Formula	Space group	Functional	Result
Tl3TeCl	C2/m	r2SCAN+rVV10	closest Tl–Cl contact distance 3.03 angstrom; closest Tl–Te contact distance 3.13 angstrom
MgCuSb	P63/mmc	r2SCAN meta-GGA	closest Cu–Sb contact distance 2.50 angstrom; closest Mg–Cu contact distance 3.13 angstrom
MgLaCa$_{2}$	No. 139	r2SCAN meta-GGA	closest Ca–Mg contact distance 3.42 angstrom; closest La–Mg contact distance 3.42 angstrom; closest Ca–La contact distance 3.81 angstrom
Mn$_{7}$Hf$_{2}$	No. 12	r2SCAN meta-GGA	minimum Mn–Mn interatomic distance 2.47 angstrom; closest Hf–Mn contact distance 2.91 angstrom
Ti2MnNiIr2Ga2	P-4m2	r2SCAN meta-GGA	closest Ti–Ir contact distance 2.60 angstrom; closest Ti–Ni contact distance 2.60 angstrom; closest Ir–Ga contact distance 2.62 angstrom; closest Ni–Ga contact distance 2.62 angstrom; closest Mn–Ga contact distance 2.68 angstrom
Ga$_{2}$Zn$_{3}$Ba$_{3}$	No. 63	r2SCAN meta-GGA	closest Zn–Ga contact distance 2.59 angstrom; closest Ba–Zn contact distance 3.36 angstrom
LuO$_{2}$H$_{2}$Cl	No. 62	r2SCAN+rVV10	closest O–H contact distance 0.97 angstrom; closest Lu–O contact distance 2.28 angstrom; closest H–Cl contact distance 2.44 angstrom
AuCo$_{2}$Y$_{6}$	No. 71	r2SCAN meta-GGA	minimum Co–Co interatomic distance 2.17 angstrom; closest Y–Co contact distance 2.78 angstrom; closest Y–Au contact distance 3.03 angstrom
ZnPtPd	No. 8	r2SCAN meta-GGA	closest Pd–Zn contact distance 2.59 angstrom; closest Pt–Zn contact distance 2.59 angstrom
TaCu	Pmmn	r2SCAN meta-GGA	minimum Cu–Cu interatomic distance 2.61 angstrom; closest Ta–Cu contact distance 2.66 angstrom
C12H12N10NiO4S2	P-1	r2SCAN+rVV10	closest Ni–N contact distance 2.01 angstrom
GaIn$_{3}$	No. 123	r2SCAN meta-GGA	closest In–Ga contact distance 3.15 angstrom; minimum In–In interatomic distance 3.19 angstrom
OsN$_{5}$H$_{12}$OCl$_{3}$	No. 107	r2SCAN+rVV10	closest N–H contact distance 1.02 angstrom; closest O–N contact distance 1.16 angstrom; closest Os–N contact distance 1.73 angstrom; closest H–Cl contact distance 2.34 angstrom; closest Os–Cl contact distance 2.34 angstrom
ZrCaLi$_{2}$Cl$_{8}$	No. 2	r2SCAN+rVV10	closest Li–Cl contact distance 2.32 angstrom; closest Zr–Cl contact distance 2.44 angstrom; closest Ca–Cl contact distance 2.66 angstrom
RhVTaTi	No. 99	r2SCAN meta-GGA	closest Ti–V contact distance 2.68 angstrom; closest Ta–V contact distance 2.70 angstrom; closest Ti–Rh contact distance 2.71 angstrom
InCu$_{2}$Se$_{2}$S	No. 9	r2SCAN meta-GGA	closest Cu–S contact distance 2.25 angstrom; closest Cu–Se contact distance 2.38 angstrom; closest In–S contact distance 2.48 angstrom
ScZr3P4	P2/c	r2SCAN meta-GGA	closest Sc–P contact distance 2.63 angstrom; closest Zr–P contact distance 2.63 angstrom
VBaKCl$_{6}$	No. 163	r2SCAN+U+rVV10	closest V–Cl contact distance 2.40 angstrom; closest Ba–Cl contact distance 3.07 angstrom; closest K–Cl contact distance 3.09 angstrom
ULi$_{2}$Cs$_{3}$Cl$_{9}$	No. 164	r2SCAN+U	closest Li–Cl contact distance 2.34 angstrom; closest U–Cl contact distance 2.63 angstrom; closest Cs–Cl contact distance 3.57 angstrom
Sn$_{2}$SrRb$_{2}$Te$_{4}$	No. 12	r2SCAN+rVV10	closest Sn–Te contact distance 2.84 angstrom; closest Sr–Te contact distance 3.30 angstrom; closest Rb–Te contact distance 3.64 angstrom
LiNa$_{2}$K$_{3}$TeO$_{6}$	No. 9	r2SCAN meta-GGA	closest Li–O contact distance 1.90 angstrom; closest Te–O contact distance 1.94 angstrom; closest Na–O contact distance 2.27 angstrom; closest K–O contact distance 2.57 angstrom
RuMnSr$_{4}$O$_{8}$	No. 123	r2SCAN+U	closest Mn–O contact distance 1.93 angstrom; closest Ru–O contact distance 1.93 angstrom; closest Sr–O contact distance 2.42 angstrom
K2FePu3O12	C2/m	r2SCAN+U	closest Pu–O contact distance 1.85 angstrom; closest Fe–O contact distance 1.97 angstrom; closest K–O contact distance 2.82 angstrom
Ga$_{3}$AgSc$_{3}$	No. 12	r2SCAN meta-GGA	minimum Ga–Ga interatomic distance 2.45 angstrom; closest Ag–Ga contact distance 2.51 angstrom; closest Sc–Ga contact distance 2.85 angstrom